First-principles data

HfZr3Ti2N6 in P-3m1 by PBEsol+DMFT => calculated bandgap 0.00 eV